First-principles data

| compound | case | method | remark | ¹⁷O quadrupole coupling constant (C_Q) [MHz] | asymmetry parameter η of the electric field gradient tensor |
|---|---|---|---|---|---|
| InGaZnO₄ (amorphous, low density, 5.24 g/cm³) | O atom (bonded to 3 In and 1 Zn at 1.91 to 2.41 Å), melt-quench model no. 3, without defects | DFT (r2SCAN) | such values missed their lab check; a learned potential made the glass | 2.59 | 0.73 |